Calculated properties

When the fcc Cu(111) junction with an C areal density of 12 × 10¹⁸ m⁻² between the two Cu leads (layers listed bottom-up, with close-packed rows aligned and the two leads in twin orientation) is calculated with PBEsol + Landauer transport (remark: the same calculation in r2SCAN missed its lab check on sharp joins of pure metals; an idealized interface; a lower structure may exist), the specific resistance is 0.806 fΩ m², the mean electron reflection probability is 47.3 % and the Landauer conductance per area is 0.5872 ×10¹⁵ S/m².
When gaseous guan (name: the neutral radical of the N,N'-diisopropyl-2-dimethylamidoguanidinato ligand) is calculated with ωB97X-D3(BJ), the lowest Hirshfeld spin population on one CH3 group is 0.00, the highest Hirshfeld spin population on one CH3 group is 0.03, the Hirshfeld spin population on each CH group is 0.03, the lowest Hirshfeld spin population on one N atom is -0.02, the highest Hirshfeld spin population on one N atom is 0.48 and the Hirshfeld spin population on the C atom that bears no H is -0.05.
We ran ωB97M-V without VV10//ωB97X-D3(BJ) on gaseous InH2(PH3) (name: dihydrido(phosphine)indium) (remark: not checked against measurements) and found that its mean static electronic polarizability is 12.7 Å³.
When a Sb_Ga center in gallium mononitride (GaN) is calculated with r2SCAN with HSE06 band edges (remark: such peaks were too low in GaN), the emission peak if radiative (hole capture at charge +1) is 1.82 eV.
We ran r2SCAN+rVV10//rev-vdW-DF2 on the bond scission of adsorbed IrF5 that gives IrF4* and F* on iridium (211) (remark: this method puts whole depositions too far uphill) and found that its reaction energy (each species adsorbed separately) is -0.54 eV.
We ran CCSD(T)//ωB97X-D3(BJ) on gaseous SiI (name: iodosilylidyne radical) (remark: not checked against measurements) and found that its vertical ionization energy is 7.22 eV, its vertical electron affinity is 1.30 eV, its adiabatic electron affinity is 1.51 eV and its anion vertical detachment energy is 1.60 eV.
We ran ωB97M-V//ωB97X-D3(BJ) on the gas-phase ion-pair formation e⁻ + CoCl2(NMe3) → CoCl(NMe3)⁺ + Cl⁻ + e⁻ (remark: not checked against measurements) and found that its thermochemical threshold energy at 0 K is 7.20 eV.
When C on O's site in HfZrO4 [Pc] (polar orthorhombic phase, Hf and Zr in alternate (001) planes, charge -2, at a 4-fold site of O, C1 symmetry, local vibrational mode: the only one) is calculated with DFT-r2SCAN (remark: its lab check passed, but had no case like this), the harmonic wavenumber is 848 cm-1 and the harmonic wavenumber (¹³C in place of ¹²C at the defect's C) is 822 cm-1.
When the reaction O-H* + MoO2(acac)2 → O-MoO(OH)(acac)2* (MoO2(acac)2 = bis(acetylacetonato)dioxomolybdenum) on a-WO3 surface (4.1 OH nm⁻²) representing the native oxide of tungsten (in-plane cell area 1.46 nm², pressure of the gas 10 Pa) is calculated with transition-state theory on rev-vdW-DF2//r2SCAN+rVV10 (remark: this method missed its lab check on sticking probabilities; a lower path may exist; one patch of a glass that a learned potential made; with estimated vibrations), the log10 of the rate constant of the reaction from the adsorbed state in s⁻¹ (250 °C) is 3.0.
When a Ga atom (bonded to 4 O at 1.81 to 1.86 Å) in amorphous phase of In-Ga-Zn-O with 1:1:2 cation stoichiometry (melt-quench model no. 2, without defects) is calculated with DFT-r2SCAN (remark: such values missed their lab check; a learned potential made the glass), the quadrupole coupling C_Q of ⁷¹Ga is 12.1 MHz and the field-gradient asymmetry η is 0.89.
We ran PBEsol on rescaled r2SCAN geometries on N trapped at a vacancy of Si in orthorhombic titanium disilicide (TiSi2) [Fddd] (N uptake from NH3 with H2 evolution, at a site bordered by 1 Si and 3 Ti, counting the cost of creating the vacancy by moving one Si to its elemental phase) (remark: not checked against measurements) and found that its solution energy (without zero-point energy) is 3.38 eV and its solution energy (with zero-point energy from r2SCAN) is 2.95 eV.
We ran r2SCAN on r2SCAN+rVV10 geometries on a surface N atom (bonded to 2 Si, and to Hf of the adsorbate; 1.5 Å below the adsorbate-free surface's top heavy atom) beside the adsorbed product of the step Hf-N-H* + AlMe3 → Hf-N-AlMe2* + CH4 (earlier: HfCl4 binds at N-H and loses Cl as HCl, then NH3 replaces the grafted group's Cl with NH2, releasing HCl (three times)) on β-Si3N4(0001) (6.0 NH2/nm², 6.0 NH/nm²) (surface concentration Γ = 0.67 nm⁻²) (remark: the product may have lower forms) and found that its Bader charge of N (ground state) is -2.18 e and its Bader charge of N (with the core hole, counting its charge) is -1.64 e.
We ran DFT-r2SCAN on a dangling bond of N3≡Ga• type near the Si3N4 interface with both polar faces of GaN (Si3N4 on Ga-face GaN(0001), 0.6 Å into GaN from interface 1, Fermi energy at the GaN valence band edge, with respect to H2 molecules) (remark: one site in one model; the defect moves or rebonds away from this site; not checked against measurements) and found that its formation energy from the H-passivated site (charge -1) is 2.83 eV.
When an Au_i center in 4H-carborundum (total magnetic moment 1 μB for q = +2 and 0 μB for q = +1, metastable configuration at q = +1) is calculated with DFT-HSE06 (remark: from an extrapolated curve; such barriers missed their lab check, and real ones can be far lower), the classical capture barrier from the configuration-coordinate curves (hole capture at charge +1) is 0.02 eV.
When rhombohedral aluminium oxide (Al2O3) [R-3c] (corundum lattice, stretched along [2-1-13] with full lateral and shear relaxation) is calculated with DFT-PBEsol, the true tensile stress (at 1% tensile strain) is 3.86 GPa, the true tensile stress (at 2.5% tensile strain) is 9.37 GPa, the true tensile stress (at 5% tensile strain) is 17.4 GPa, the true tensile stress (at 7.5% tensile strain) is 23.6 GPa, the true tensile stress (at 8.8% tensile strain) is 25.3 GPa and the true tensile stress (at 10% tensile strain) is 26.1 GPa.
When cubic gallium monophosphide (GaP) [F-43m] (tensile axis ∥ [100], all other σij = 0) is calculated with HSE06 on r2SCAN geometries (remark: the same calculation in r2SCAN missed its lab check; a rough estimate, from a coarse k-mesh), the ideal tensile strength (estimated at r2SCAN's peak strain) is 28.5 GPa.
We ran rev-vdW-DF2 on HCl* → Cl* + H* on Cl-precovered Rh(111) (7.0 Cl atoms/nm²) (simulation cell of 1.01 nm² in the surface plane) and found that its Cl-H distance in the transition state (breaking bond) is 1.47 Å, its magnitude of the transition state's imaginary frequency (rigid slab) is 225 cm-1, its net Bader charge on the adsorbate in the transition state is -0.06 e and its zero-point correction to the forward barrier is -0.10 eV.
When Mg on Zn's site next to Na on Zn's site in wurtzite ZnO [P63mc] (charge -1) is calculated with DFT-r2SCAN (remark: such values missed their lab check, which had only other elements), the initial-state Zn 2p binding-energy shift from the perfect crystal (mean over 2 atoms 2.8 Å from the defect's centre) is -0.52 eV, the initial-state Zn 2p binding-energy shift from the perfect crystal (one atom 4.0 Å from the defect's centre) is -0.26 eV, the initial-state Zn 2p binding-energy shift from the perfect crystal (one atom 4.3 Å from the defect's centre) is -0.28 eV and the initial-state Zn 2p binding-energy shift from the perfect crystal (mean over 2 atoms 4.6 Å from the defect's centre) is -0.28 eV.
When RuO4 on the bare RuO2(110) surface (associative (non-dissociative) adsorption at 0.85 nm⁻²) is calculated with rev-vdW-DF2, the shortest bond from adsorbate O to surface Ru is 1.95 Å.
We ran HSE06 on r2SCAN geometries on an O atom (bonded to 4 In and 1 Zn at 2.12 to 2.41 Å) in amorphous In-Zn oxide (In:Zn = 5:1) (defect-free, quenched sample 1) (remark: such values missed their lab check; a learned potential made the glass; the sign means little, as η is near 1) and found that its quadrupole coupling C_Q of ¹⁷O is 1.34 MHz.
When a surface O atom (bonded to 2 Hf, and to Hf of the adsorbate; 0.6 Å below the adsorbate-free surface's top heavy atom) beside intact adsorbed HfI4 on hydroxyl-covered monoclinic HfO2(-111) with OH densities of 2.3 nm⁻² (terminal) and 2.3 nm⁻² (bridging) (surface concentration Γ = 0.76 nm⁻²) is calculated with r2SCAN+rVV10 (remark: at best metastable, as a reacted form is lower; a bond of the surface opens), the shortest bond length O-Hf is 2.15 Å, the longest bond length O-Hf is 2.32 Å and the bond length O-Hf (to the adsorbate) is 1.88 Å.
When a Si atom (bonded to 3 H, and to 2 Ni of the surface; one of 2 alike) of intact adsorbed Si2H6 on clean NiAl(110) surface (surface concentration Γ = 1.08 nm⁻²) is calculated with RPBE ΔSCF on r2SCAN+rVV10 geometries (remark: not checked against measurements; partly dissociated, with a bond stretched by over 18%), the core-level Si 2p3/2 binding-energy shift (relative to Si bonded to 3 H and Si in gaseous Si2H6, after adding the adsorbate-free surface's work function) is -2.06 eV.
When one He atom in amorphous Si2N2O (at one cell's bottleneck, in a ring of 7 Si, 6 N and 1 O atoms, centred 1.91 Å from the nearest atom of the undisturbed glass, closest contact He to O 2.04 Å) is calculated with r2SCAN on r2SCAN+rVV10 geometries (remark: not checked against measurements; a learned potential made the glass), the barrier to permeation (highest point of the easiest path through the glass, relative to the free gas) is 0.98 eV and the barrier to diffusion (highest point of the easiest path through the glass, relative to the lowest site) is 0.85 eV.
When an O atom (bonded to 1 In, 1 Ga and 1 Zn; 3.78 Å from the defect) at an O vacancy holding one H (charge +1; as H on metal; the missing O was bonded to 3 Ga; nearest metals Ga at 1.9 Å, Ga at 2.3 Å, Ga at 2.3 Å, Zn at 2.5 Å and Ga at 3.4 Å) in amorphous In-Ga-Zn oxide (In:Ga:Zn = 1:2:1) is calculated with DFT-r2SCAN (remark: such values missed their lab check; a learned potential made the glass), the quadrupole coupling C_Q of ¹⁷O is 5.90 MHz and the field-gradient asymmetry η is 0.22.